First-principles data

PbIn9Ag2 (C2/m), well-separated dopants by HSE06 hybrid DFT -> mean density of states in a window of roughly ±0.4 eV centred on E_F 0.370 states/eV per atom
AlPd3Sc2 (P-3m1), neutral Sc on the Pd site (next to 3 Al, 6 Pd and 5 Sc), simulation box of 48 atoms by r2SCAN meta-GGA -> mean density of states in a window of roughly ±0.4 eV centred on E_F 0.565 states/eV per atom